We ran r2SCAN meta-GGA on V_O near the a-SiO2/β-Ga2O3(-201) interface (4.2 Å from interface 2 in a-SiO2, coordinated by 2 Si) (remark: one site in one model; the same calculation in HSE06 missed its lab check) and found that its E(+2/+1) − E_V(β-Ga2O3) is 2.21 eV and its E(+1/0) − E_V(β-Ga2O3) is 2.58 eV.
When the Mn_Ru defect 4.4 Å below the Ru(10-11) surface is calculated with BEEF-vdW on rescaled rev-vdW-DF2 geometries (remark: the same calculation in rev-vdW-DF2 missed its lab check on pure metals), the substitutional formation energy referenced to a free Mn atom and solid Ru is -3.31 eV.
We ran optB86b-vdW on r2SCAN geometries on titanium incorporated on the zirconium sublattice in ZrSi2 (zirconium disilicide) (Cmcm, no. 63) (remark: not checked against measurements) and found that its dissolution energy of Ti with elemental bulk Ti and Zr as reference states is 0.57 eV.
When a loss peak (mostly the O-H stretch of weakly hydrogen-bonded OH bonded to Si) in the infrared difference spectrum (after less before, reacting groups only, field normal to the surface, 20 cm-1 line width) of the step O-SiMe3* + Sn(NMe2)4 → O-Sn(NMe2)3* + SiMe3(NMe2) (earlier: SiMe3(NMe2) binds at O-H and loses NMe2 as HNMe2) on α-cristobalite SiO2(101) with 4.9 single silanols per nm² (1.6 nm² cell) is calculated with r2SCAN+rVV10 (remark: such values missed their lab check in r2SCAN+rVV10; the product may have lower forms), the wave number (harmonic) is 3695 cm^-1.
We ran harmonic transition-state theory on rev-vdW-DF2 on SiH2Cl2(ad) → SiH2Cl(ad) + Cl(ad) on Ni/Si-terminated NiSi(111) precovered with CH2CHCH2 at 1.7 × 10¹⁴ cm⁻² (cell cross-section 1.16 nm^2) (remark: this method missed its lab check on clean surfaces' barriers; the saddle is mainly another motion than the bond's breaking) and found that its 200 °C forward rate constant, log10(k/s⁻¹) is 11.0, its 300 °C forward rate constant, log10(k/s⁻¹) is 11.1, its 400 °C forward rate constant, log10(k/s⁻¹) is 11.1 and its log10 of the reverse rate coefficient in s⁻¹ per surface site at 300 °C, for unit coverages of the reacting species is -0.8.
When an N atom (bonded to 3 Si at 1.72 to 1.77 Å; 3.3 Å from the defect's centre; 4.0 Å into the amorphous Si4O5N2 from the interface) at an N dangling bond (backed by two Si) with S in place of the N (charge 0; 4.0 Å into the amorphous Si4O5N2 from the interface) in a stack of Si4O5N2/Si(001) interface is calculated with HSE06 ΔSCF (remark: atoms' shifts narrowly missed their lab check; one small model of the interface), the N 1s core-level shift with respect to the mean binding energy in the interior of a-Si4O5N2 without the defect is 0.01 eV.
When phosphorus incorporated on the silicon sublattice in ZrSiO4 (zirconium(IV) silicate) (I4_1/amd, no. 141) (charge 0, spin 1/2, about Cs symmetry, nucleus: Si with 4 O at 1.61 to 1.63 Å, 3.67 Å from the atom with the most spin, mean of 2 alike) is calculated with DD-PBE0 on HSE06 geometries (remark: this charge is never the stable one), the Voronoi atomic spin population ρ is 0.005 electrons.
We ran RPBE at r2SCAN's lattice on carbon incorporated on the arsenic sublattice paired with carbon incorporated on the arsenic sublattice in CuAu-I ordered In0.5Ga0.5As (P-4m2, no. 115) (In and Ga in alternate (001) planes (the real alloy is mostly random), charge +2, C1 symmetry, local vibrational mode: the 3rd highest of 4 found about its light atoms) and found that its harmonic frequency calculated in the 64-atom host supercell with one k-point is 298 cm^-1.
When a Ga atom (bonded to 5 O; to 6 O without the defect; 3.49 Å from the defect) at interstitial H (charge -1; as a hydroxyl; nearest metals In at 2.4 Å, In at 2.6 Å, In at 2.8 Å, In at 2.8 Å and In at 3.5 Å) in amorphous In-Ga mixed oxide with a molar In-to-Ga ratio of 3:1 is calculated with r2SCAN meta-GGA (remark: not checked against measurements; a learned potential made the glass; it may ionize in a larger cell; metals trap two of the electrons, and in HSE06 such forms are almost never as stable as charge +1; includes a lasting rearrangement of the glass; without the cell's charged background, about 0.2 eV higher per unit of positive charge; with the core hole its sign may differ), the initial-state chemical shift of the Ga 1s binding energy from its mean in the defect-free film is -0.11 eV and the Ga 1s binding energy shift in the initial-state approximation, relative to the same atom without the defect is -0.13 eV.
We ran r2SCAN meta-GGA on Zr on Ta's site in amorphous Cu50Ta50 (mean over sites) (remark: a learned potential made the glass) and found that its Q_B(Zr) is 1.18 e, its Bader atomic volume of Zr is 14.2 Å³, its m_Zr is 0 μB and its d_NN of Zr is 2.58 Å.
When the removal of one surface atom as GeF(g) on (2×1) Ge(100) with Cl on every dimer atom, one each, after 6.3 nm⁻² of the Cl is displaced by F (1.28 nm^2 surface supercell) is calculated with RPBE//r2SCAN+rVV10 (remark: not checked against measurements; an upper bound), the energy cost of removal at the easiest site found, with any ligands abstracted from the surface is 3.06 eV.
When an O atom (bonded to 2 In and 1 Ga; 3.32 Å from the defect) at an O vacancy (charge 0; the missing O was bonded to 2 In, 1 Ga and 1 Zn; nearest metals In at 1.7 Å, Ga at 1.8 Å, In at 2.7 Å, Zn at 2.7 Å and Ga at 3.6 Å) in amorphous oxide with a metal composition of In:Ga:Zn = 3:1:2 is calculated with LAK on r2SCAN geometries (remark: such values missed their lab check; a learned potential made the glass), the ¹⁷O NMR quadrupolar coupling parameter C_Q is 4.03 MHz.
We ran LAK on r2SCAN geometries on an O atom (bonded to 1 Ga and 2 Zn; 2.85 Å from the defect) at interstitial H (charge -1; as H on metal; nearest metals Zn at 1.7 Å, Zn at 1.7 Å, Ga at 2.5 Å, Ga at 3.1 Å and Ga at 3.3 Å) in amorphous Ga-Zn mixed oxide with a molar Ga-to-Zn ratio of 2:1 (remark: such values missed their lab check; a learned potential made the glass; usually not the lowest form at this charge; includes a lasting rearrangement of the glass) and found that its ¹⁷O NMR quadrupolar coupling parameter C_Q is 4.50 MHz.
We ran HSE06 hybrid DFT on Rh on Ti's site in tetragonal SrTiO3 (I4/mcm) (charge 0, spin 1/2, about C1 symmetry, nucleus: O with 2 Ti at 1.88 to 2.03 Å and 2 Sr at 2.65 to 2.69 Å, 4.25 Å from the atom with the most spin) (remark: some of the distortion may be the host's own) and found that its isotropic part of the ¹⁷O hyperfine tensor is -1.17 MHz, its electron–nuclear dipolar coupling constant T for ¹⁷O (A∥ = A_iso + 2T) is -1.49 MHz, its ¹⁷O quadrupole coupling constant is -1.07 MHz, its quadrupolar asymmetry parameter η_Q is 0.03, its Voronoi atomic spin population ρ is 0.008 electrons and its PAW-sphere p spin population of the atom is 0.007 electrons.
We ran r2SCAN meta-GGA on a near-interface O vacancy complexed with 2 H atoms for SiO2 on the polar faces of Al0.25Ga0.75N (1.0 Å into amorphous SiO2 from interface 1 (metal-polar Al0.25Ga0.75N(0001)/SiO2)) (remark: one site in one model; the passivant doesn't stay bonded at the defect; includes a wider rearrangement of the stack; the same calculation in HSE06 missed its lab check) and found that its E_t − E_v (+4/+2), Al0.25Ga0.75N is 0.66 eV.
We ran r2SCAN ΔSCF on HSE06 geometries on a Si atom (bonded to 4 O at 1.58 to 1.85 Å; 3.1 Å from the defect's centre; 2.2 Å into the amorphous SiO2 from the Si/SiO2 interface at the channel's lower face) at an O vacancy (charge +2; 2.6 Å into the amorphous SiO2 from the SiO2/HfO2 interface nearest the channel's lower face) in a stack of HfO2/SiO2/Si(001) (remark: atoms' shifts narrowly missed their lab check; one small model of the interface; includes a wider rearrangement of the stack; atoms move off their sites; a final state kept from drawing electrons into an empty level; the frozen core made Si's shifts 12% too large in test molecules; includes this model's interface dipole; not converged with the cell's size) and found that its binding-energy shift of the Si 2p photoemission line from its mean position in the defect-free Si interior is 4.61 eV.
We ran TASK on Mg-on-Hf substitutional defect near the amorphous HfO2/amorphous InGaZn4O7 heterointerface (0.7 Å from interface 1 in a-HfO2, coordinated by 5 O) (remark: one site in one model; a metastable level in HSE06; involves a charge at which the stack's own anions bond to each other; the same calculation in HSE06 missed its lab check) and found that its trap energy E_T − E_V for the +1/0 transition, with respect to the a-InGaZn4O7 valence band is 0.11 eV and its trap energy E_T − E_V for the 0/-1 transition, with respect to the a-InGaZn4O7 valence band is 0.75 eV.
We ran r2SCAN+rVV10 on layered hexagonal (held flat) AlN with Mg on 16.7% of the cation sites and Zr on 16.7% of the cation sites (clamped to the wurtzite phase's (0001) plane at -1% biaxial strain, one quasi-random Al32Mg8Zr8N48 cell) (remark: not checked against measurements) and found that its cell length a is 3.211 Å and its lattice constant c is 4.599 Å.
We ran HSE06-D3(BJ)//r2SCAN+rVV10 on the reaction Zr* + 4 F* + N2H4(g) → ZrF4(N2H4)(g) at the added Zr atom (originally bonded to 6 F) on β-ZrF4(100) with one added ZrF4 unit (1.54 nm² cell) (remark: not checked against measurements) and found that its energy of the overall reaction per atom removed is 0.61 eV.
When a Zn atom (bonded to 4 O; 2.37 Å from the defect) at interstitial H (charge -1; as a hydroxyl; nearest metals Zn at 2.3 Å, Zn at 2.4 Å, Zn at 2.6 Å, Ga at 2.6 Å and Zn at 2.6 Å) in amorphous Ga-Zn mixed oxide with a molar Ga-to-Zn ratio of 1:5 is calculated with r2SCAN meta-GGA (remark: not checked against measurements; a learned potential made the glass; metals trap two of the electrons, and in HSE06 such forms are almost never as stable as charge +1; includes a lasting rearrangement of the glass; without the cell's charged background, about 0.2 eV higher per unit of positive charge; with the core hole its sign may differ), the initial-state chemical shift of the Zn 1s binding energy from its mean in the defect-free film is -0.41 eV and the Zn 1s binding energy shift in the initial-state approximation, relative to the same atom without the defect is -0.04 eV.
We ran RPBE//rev-vdW-DF2 on the dissociation of adsorbed CH2CHCH2 into adsorbed CH2CHCH and H on Co/Si-terminated CoSi(100) at a preadsorbed Si coverage of 13.7 nm⁻² (cell cross-section 1.17 nm^2) (remark: the surface itself rearranges; the layer rearranges into a higher form than its reference, and a lower one may exist) and found that its activation energy from the adsorbed reactant is 2.06 eV, its E_a,rev (from separately adsorbed products) is 2.08 eV and its difference in gas-referenced transition-state energy between the covered and clean surfaces (covered − clean) is 0.46 eV.
We ran rev-vdW-DF2 with HSE06 band edges on carbon incorporated on the aluminum sublattice in ordered Ga0.5Al0.5Sb (P-4m2, no. 115) (ordered alloy, elemental reference states for all atomic chemical potentials) (remark: not checked against measurements) and found that its formation energy ΔE_f with the Fermi level at the center of the bandgap is 4.02 eV and its preferred defect charge q with the electron chemical potential at mid-gap is 1 e.
When sulfur incorporated on the antimony sublattice in ordered AlSb0.75As0.25 (P-43m, no. 215) (chemically ordered alloy) is calculated with DD-RSH-CAM (remark: a charge may not be stable; a further charge may be stable; this method missed its lab check), the maximum stable charge state is 1 e and the lowest stable net charge is -1 e.
We ran HSE06 on r2SCAN+rVV10 geometries on a bilayer of GaSe-type Ga2SSe (S-Ga-Ga-Se from the bottom) on SnS2 in AbC AbbA stacking (sites lettered from the bottom, anions in capitals, strained to a common lattice) (remark: not checked against measurements) and found that its VBM relative to the vacuum level above (at 0.21 of the way from Γ to K) is -6.374 eV, its layer-resolved VBM weight (layer 1, numbered bottom to top) is 8 %, its layer-resolved VBM weight (layer 2, numbered bottom to top) is 92 %, its M-valley conduction band edge E_c relative to the vacuum level on the upper side is -4.731 eV, its layer 1 character of the conduction-band minimum (bottom layer = 1) is 98 % and its layer 2 character of the conduction-band minimum (bottom layer = 1) is 2 %.
We ran ωB97X-D3(BJ) on the saddle point for the gas-phase Al(CH3)2Cl + O → Al(CH2)(CH3)Cl + OH abstraction reaction (on the S = 1 surface) and found that its breaking C–H bond length is 1.29 Å, its C–H Mayer BO (bond being broken) is 0.53, its interatomic distance R(O-H) of the incipient bond is 1.22 Å and its Mayer bond index for the forming O-H bond is 0.42.
We ran r2SCAN+rVV10 on rev-vdW-DF2 geometries on an ordered monolayer of the alcohol C18H38O (R-OH → RO* + H*, R = octadecyl, H* on a surface anion) on bare rutile SnO2(110) (4.66 molecules per nm², 2 per cell) (remark: this kind of calculation missed its lab check; sensitive to the slab's thickness; such changes were mostly too negative; protons moved, so the layer isn't quite the equation's product) and found that its work function shift ΔΦ on coating (vacuum-level step, excluding band bending) is -2.22 eV.
We ran DFT (PBEsol) on the band of the skeletal bend at CH bonded to two C and three Mo (the 3rd highest in wavenumber of 5 such; one mode per cell) at the reacting site after the step Pt(MeCp)Me3 → Pt(MeCp)Me2* + Me* on bare Mo(110) (1.1 nm² cell) (remark: such values missed their lab check in r2SCAN+rVV10; other bonds also changed, which the equation doesn't show; the product may have lower forms) and found that its wave number (harmonic) is 442 cm^-1.
We ran rev-vdW-DF2 on r2SCAN+rVV10 geometries on the reaction P=O + HCl → P(Cl)-OH of one molecule with one P=O bond in borophosphosilicate glass with three B and two P to 14 Si (modelled as Si28B6P4O75) (at one 1.45 Å bond picked as typical, with the attacked P bonded to O at 1.45, O at 1.57, O at 1.57 and O at 1.58 Å, and the double bond's O to 1 P) (remark: barely checked against measurements; the glass is a bond-switching model; probably about 0.2 eV too low, to judge by coupled cluster on molecules) and found that its energy of the activated complex relative to the free gas and the bare glass is 0.94 eV and its reaction barrier measured from the molecule's most stable state beside the bond is 1.43 eV.
We ran PW6B95-D3(BJ)//ωB97X-D3(BJ) on the reactant complex (RC) for the ligand-exchange reaction NbH2Cl3 + BH3 → NbH3Cl2 + BH2Cl in the gas phase (spin multiplicity 1) (remark: not checked against measurements) and found that its relative enthalpy ΔH at 298 K (isolated reactants taken as zero) is -176.7 kJ/mol.
We ran r2SCAN ΔSCF on a boron-on-nitrogen antisite paired with carbon incorporated on the nitrogen sublattice in h-boron nitride (at the measured lattice, charge +1, atom: C with 4 B at 1.47 to 1.71 Å, part of the defect) (remark: such values missed their lab check) and found that its C 1s binding energy minus that of carbon substituting for nitrogen in charge state -1 is 5.75 eV, its C 1s initial-state CLS vs. C_N (q = -1) is 6.34 eV and its final-state screening term in ΔE_B(C 1s) relative to C_N(q = -1) is -0.59 eV.
When RuSi (ruthenium monosilicide) (Pm-3m, no. 221) (uniaxial deformation normal to the (111) planes, Poisson effect suppressed) is calculated with RPBE (remark: past the first instability in r2SCAN), the true tensile stress σ at ε = 63% is 30.1 GPa, the true tensile stress σ at ε = 66% is 29.9 GPa and the true tensile stress σ at ε = 69% is 29.7 GPa.
We ran G0W0@ωB97X-D3(BJ)//ωB97X-D3(BJ) on gaseous GaMe2(dmp) (name: (3-dimethylaminopropyl)dimethylgallium) (remark: not checked against measurements) and found that its binding energy of occupied level 20 counted down from the HOMO, degenerate levels counted once is 23.7 eV, its binding energy of occupied level 21 counted down from the HOMO, degenerate levels counted once is 23.9 eV, its binding energy of occupied level 22 counted down from the HOMO, degenerate levels counted once is 23.9 eV, its binding energy of occupied level 23 counted down from the HOMO, degenerate levels counted once is 24.0 eV, its binding energy of occupied level 24 counted down from the HOMO, degenerate levels counted once is 24.8 eV and its binding energy of occupied level 25 counted down from the HOMO, degenerate levels counted once is 29.4 eV.